Calculations on the Y2ZnAl(110) surface (Fm-3m) (12.6 Å film) with mBEEF (remark: doubtful: it includes the strain energy of another functional's geometry) yield a surface energy γ of 1.15 J/m2.